With DFT (PBEsol), we obtain for In<sub>3</sub>BPSb<sub>3</sub> (R3m) (on the lattice of In3BAsSb3) (remark: without LO-TO splitting) a highest Γ-point phonon frequency of 517 1/cm. Calculations on RuCaO<sub>4</sub> (I4<sub>1</sub>/a) (-0.5% biaxial strain in the (001) plane) with DFT (PBEsol) (remark: without LO-TO splitting) yield a highest Γ-point phonon frequency of 822 1/cm. Calculations on MnSeF (P3m1) (+1.5% shear strain between [11-20] and [1-100]) with r²SCAN+rVV10 (remark: without LO-TO splitting) yield a highest Γ-point phonon frequency of 314 1/cm. Calculations on Al<sub>3</sub>P<sub>2</sub>Sb (I-4m2) (on the lattice of Al3P2As) with DFT (PBEsol) (remark: without LO-TO splitting) yield a highest Γ-point phonon frequency of 456 1/cm. Calculations on NiSnO3 (R3c) with DFT (r2SCAN) (remark: not the ground state; without LO-TO splitting) yield a highest Γ-point phonon frequency of 690 1/cm. Calculations on YAg2Zn2 (I4/mmm) (+2.4% biaxial strain in the (110) plane, other dimensions held) with DFT (PBEsol) (remark: without LO-TO splitting) yield a highest Γ-point phonon frequency of 214 1/cm. Calculations on Zn<sub>2</sub>HgTe<sub>3</sub> (Imm2) with Stillinger-Weber (force field) (remark: without LO-TO splitting) yield a highest Γ-point phonon frequency of 271 1/cm. With rVV10, we obtain for Zr<sub>2</sub>TiS<sub>2</sub>Se<sub>4</sub> (C2/m) (+0.75% biaxial strain in the (010) plane) (remark: without LO-TO splitting) a highest Γ-point phonon frequency of 296 1/cm.